{"compound": "HfZrNbN3", "space_group": "P-3m1, trigonal", "method": "DFT-PBE", "lattice constant a [Å]": 3.194, "lattice constant c [Å]": 15.63, "density [g/cm³]": 9.732, "mean distance to the nearest neighbour [Å]": 2.242, "shortest distance from Zr to its first shell of neighbours [Å]": 2.279, "longest distance from Zr to its first shell of neighbours [Å]": 2.305}
{"compound": "InAg3O2", "space_group": "Cmme", "method": "DFT-PBEsol", "density of states within about 0.4 eV of the Fermi level [states/eV per atom]": 0.134}